r2SCAN predicts that Ba8Pd2In3 [C2/m, No. 12] has a mean Bader effective charge Q_B of Ba of 0.98 e, a mean Bader effective charge Q_B of Pd of -1.71 e and a mean Bader effective charge Q_B of In of -1.46 e.
r2SCAN predicts that MgNbZn6 [P4/mmm, No. 123] has a mean Bader effective charge Q_B of Mg of 1.59 e, a mean Bader effective charge Q_B of Nb of 0.77 e and a mean Bader effective charge Q_B of Zn of -0.39 e.
r2SCAN+rVV10 gives Ba3Ag2Zn2Sb4 [P-3m1] a mean Bader effective charge Q_B of Ba of 1.32 e, a mean Bader effective charge Q_B of Ag of -0.37 e, a mean Bader effective charge Q_B of Zn of 0.34 e and a mean Bader effective charge Q_B of Sb of -0.97 e.
r2SCAN+rVV10 predicts that Rb2YbCdAs2 [P-4m2] has a mean Bader effective charge Q_B of Rb of 0.72 e, a mean Bader effective charge Q_B of Yb of 1.35 e, a mean Bader effective charge Q_B of Cd of 0.20 e and a mean Bader effective charge Q_B of As of -1.50 e.
r2SCAN predicts that Al4SiC4 [P6_3mc, No. 186] has a mean Bader effective charge Q_B of Al of 2.38 e, a mean Bader effective charge Q_B of Si of 2.75 e and a mean Bader effective charge Q_B of C of -3.07 e.
r2SCAN predicts that Hf2TiInC [P4/mmm, No. 123] has a mean Bader effective charge Q_B of Hf of 1.35 e, a mean Bader effective charge Q_B of Ti of 1.21 e, a mean Bader effective charge Q_B of In of -1.49 e and a mean Bader effective charge Q_B of C of -2.42 e.
r2SCAN predicts that CuNb13O33 [C2/m] has a mean Bader effective charge Q_B of Cu of 0.71 e, a mean Bader effective charge Q_B of Nb of 2.89 e and a mean Bader effective charge Q_B of O of -1.16 e.
r2SCAN+rVV10 predicts that C30H30CoN4O10 [P-1, No. 2] has a mean Bader effective charge Q_B of N of -0.24 e, a mean Bader effective charge Q_B of H of 0.10 e, a mean Bader effective charge Q_B of Co of 1.43 e, a mean Bader effective charge Q_B of C of 0.16 e and a mean Bader effective charge Q_B of O of -0.83 e.